{"formula": "Ca4PdIn", "sg": "C2/c", "xc": "DFT (PBEsol)", "N(E) within ~0.4 eV of EF [states/eV per atom]": 0.675}
{"formula": "Ba₄MgAg₂", "sg": "P6₃/mmc, hexagonal", "case": "Au(Ag), 1-in-12 replacement", "xc": "DFT (PBEsol)", "N(E) within ~0.4 eV of EF [states/eV per atom]": 0.937}
{"formula": "Li2CuAs", "sg": "P-3m1", "case": "Cd substituting for Li, 1 in 36", "xc": "r2SCAN meta-GGA", "N(E) within ~0.4 eV of EF [states/eV per atom]": 0.068}
{"formula": "Cr₅MoGe₂", "sg": "P-4m2, tetragonal", "xc": "r2SCAN meta-GGA", "N(E) within ~0.4 eV of EF [states/eV per atom]": 0.715, "energy relative to the composition-weighted average of Cr₃Ge and Mo₃Ge in their Pm-3n forms [meV per atom]": 40.14}
{"formula": "Nb₃Au₂", "sg": "I4/mmm, tetragonal", "case": "Cr(Nb) (next to 5 Au and 9 Nb), 1-in-15 replacement", "xc": "r2SCAN meta-GGA", "N(E) within ~0.4 eV of EF [states/eV per atom]": 0.631, "spin polarization P close to the Fermi level [%]": -1.85, "net spin magnetisation per cell [μB]": 2.555, "maximum spin magnetic moment on a single atom [μB]": 3.347}
{"formula": "W₂TiMoS₈", "sg": "P3m1, trigonal", "xc": "r2SCAN+D3(BJ)+SOC", "N(E) within ~0.4 eV of EF [states/eV per atom]": 0.137}
{"formula": "Ti₃ZnN", "sg": "Cmcm, orthorhombic", "xc": "HISS", "N(E) within ~0.4 eV of EF [states/eV per atom]": 0.435}
{"formula": "HfWC", "sg": "P31m, trigonal", "case": "Wᵢ⁰, calculated in a cell of 27 atoms", "xc": "r2SCAN meta-GGA", "N(E) within ~0.4 eV of EF [states/eV per atom]": 0.415}
{"formula": "VPt8", "sg": "I4/mmm", "xc": "HSE06 hybrid DFT", "N(E) within ~0.4 eV of EF [states/eV per atom]": 0.752}
{"formula": "Sc₈As₃Te₄S", "sg": "R-3m, rhombohedral", "xc": "DFT (PBEsol)", "N(E) within ~0.4 eV of EF [states/eV per atom]": 0.459}
{"formula": "Pt₄Cu", "sg": "C2/m, monoclinic", "xc": "HISS", "remark": "doubtful: the average over energy may be far from the value at the Fermi level itself, and can even change the other way", "N(E) within ~0.4 eV of EF [states/eV per atom]": 0.514}
{"formula": "TiHf₈", "sg": "P6/mmm, hexagonal", "xc": "r2SCAN meta-GGA", "N(E) within ~0.4 eV of EF [states/eV per atom]": 0.886}